compound; case; functional; remark; result
the transition state of the gas-phase protolysis HfCl2I2 + HI → HfClI3 + HCl; singlet path; ωB97X-D3(BJ); -; "breaking Hf–Cl bond length 2.53 angstrom; Hf–Cl Mayer BO (bond being broken) 0.68; breaking H–I bond length 1.83 angstrom; H–I Mayer BO (bond being broken) 0.54; d(Hf–I) of the forming bond 2.93 angstrom; Hf–I Mayer bond order (forming bond) 0.59"
gas-phase proton-transfer reaction HfCl4 + HBr → HfBrCl3 + HCl; -; ωB97X-D3(BJ); -; "length of the reacting Hf–Cl bond in the first reactant 2.31 angstrom; MBO(Hf–Cl) for the reacting bond in the first reactant 1.17; Hirshfeld atomic charge on hafnium in reactant 1 0.66 e; bond distance d(H–Br) (reactant 2, reacting bond) 1.42 angstrom; MBO(H–Br) for the reacting bond in the second reactant 0.99"
transition state of the gas-phase reaction HfCl4 + Si(OH)3(Si(OH)3) → Hf(Si(OH)3)Cl3 + SiCl(OH)3; "singlet path; second reactant: a molecular model of an oxygen vacancy, which is an Si-Si bond; surface modeled: silica"; ωB97X-D3(BJ); another of the model's groups binds in the highest saddle, which may lie too low; "breaking Hf–Cl bond length 3.26 angstrom; Hf–Cl Mayer BO (bond being broken) 0.11; silicon–silicon separation in the breaking bond 3.26 angstrom; Mayer bond index of the cleaving Si–Si bond 0.09; d(Hf–Si) of the forming bond 2.65 angstrom; Hf–Si Mayer bond order (forming bond) 0.83"
reaction of HfCl4 with Si2Cl6 to form Hf(SiCl3)Cl3 and SiCl4 in the gas phase; -; ωB97X-D3(BJ); -; "length of the reacting Hf–Cl bond in the first reactant 2.31 angstrom; MBO(Hf–Cl) for the reacting bond in the first reactant 1.17; Hirshfeld atomic charge on hafnium in reactant 1 0.66 e; reacting Si–Si bond distance in reactant 2 2.31 angstrom; Mayer bond order (MBO) of the second reactant's reacting Si–Si bond 0.90; Si Hirshfeld charge (reaction site, second reactant) 0.24 e"